Calculated properties

ZnInGaO4 (R3m), Ag on Zn's site, ordered model, charge +1 by HSE06 (remark: its small supercell probably lowers the symmetry) → Ag–O distance (5th nearest O atom) 2.18 Å, k_stretch(Ag–O) for the 5th nearest O 3.0 eV/Å²